Computed values

formula  system  functional  total spin population on the C atoms [electrons]  total spin population on the Cl atoms [electrons]  total spin population on the Si atoms [electrons]  total spin population on the Ti atoms [electrons]
4H-silicon carbide  Ti(Si)-Cl(C) associate, 4H, charge state +2, S = 1/2, C(k) and Si(k) sites, approx. Cs symmetry  r²SCAN on HSE06 geometries  0.14  0.03  0.15  0.68